Calculated properties

Boltzmann equation in PET-MAD, on a structure that the potential relaxed and DFT didn't predicts that Ag2InGaTe4 (I-4) (temperature: 300) has a MLIP-BTE fraction of phonon thermal conductivity arising from intermode tunneling at 300 K of 3.86 %, a Γ<sub>4ph</sub>/Γ<sub>total</sub> of heat-carrying modes (300 K, BTE, ML potential) of 23.2 %, a phonon MFP at 50% of cumulative κ<sub>L</sub> at 300 K from the Boltzmann transport equation with an MLIP of 129.5 nm, a κ<sub>L</sub> along a at 300 K (MLIP, BTE) of 1.99 W m-1 K-1, a BTE-calculated LTC along the b axis at 300 K using a machine-learning force field (MLFF) of 1.99 W m-1 K-1 and a c-axis lattice thermal conductivity at 300 K from the Boltzmann transport equation with a machine-learned potential of 1.94 W m-1 K-1.

r2SCAN meta-GGA predicts that the (001) surface of Mg2SiTe4 (I-4) (remark: may be polar) has a surface energy per unit area of 0.6 J/m2.

Boltzmann equation in r2SCAN predicts that MgMnTeO<sub>6</sub> (#163) (remark: without scattering by spins) has an anisotropy factor κ<sub>lat</sub>(max)/κ<sub>lat</sub>(min) at T = 300 K from the BTE with the r2SCAN meta-GGA of 2.55, a lowest directional κ<sub>L</sub> at 300 K (r2SCAN, phonon BTE) of 6.36 W m-1 K-1 and an avg. lattice thermal conductivity (LTC) at 300 K with the r2SCAN meta-GGA of 13.0 W m-1 K-1.

r2SCAN+rVV10 gives Cu<sub>3</sub>GeS<sub>4</sub> (#215) a formation energy of -0.2 eV per atom.

r2SCAN meta-GGA predicts that ZnReN<sub>3</sub> (#161) has an average volume per atom of 11 Å³/atom.

TASK gives GeSiN2 (P3m1) a calculated energy band gap of 2.0 eV.

r2SCAN meta-GGA predicts that ZnSnAsP (#24) has a magnetic moment per atom of 0.0 μB/atom.

strained cells' stresses (r2SCAN) gives HgZn<sub>2</sub>S<sub>3</sub> (#43) a longitudinal (P-wave) modulus fed into AMSET of 107 GPa.

HSE06 hybrid DFT gives CuAlSi<sub>2</sub>P<sub>4</sub> (#121) a calculated direct band gap of 1.28 eV, a density ρ of 3.04 g/cc and an energy above the lowest-energy combination of other phases of 37 meV/atom.

r2SCAN meta-GGA gives a (110)-oriented surface of β-triboron silicide a surface energy per unit area of 2.0 J/m2.

r2SCAN's bands fitted to HSE06's (with spin-orbit coupling) gives GeSbSe (#52) (temperature: 600, bands: hse06, doping: 19) a bandgap of the input band structure (HSE06 with spin-orbit coupling, negative if the bands overlap) of 1.41 eV.

AMSET without the carriers' screening of phonons (r2SCAN's bands fitted to HSE06's, with spin-orbit coupling) predicts that osmium ditelluride (#58) (temperature: 300, bands: hse06, carriers: electrons, doping: 19) has a Seebeck coefficient calculated with AMSET at 300 K and an electron concentration of 10¹⁹ cm⁻³ of -237 μV K⁻¹, an AMSET-calculated power factor (PF) at 300 K, maximised over electron concentration of 12.6 μW/(cm K²), an n-type PF_max at 300 K (AMSET, best axis) of 15.3 μW/(cm K²), an n-type power factor anisotropy at 300 K (AMSET, best-axis peak over worst-axis value at the same doping) of 1.9 and a peak n-type ZT at 300 K with an assumed lattice thermal conductivity of 0.30.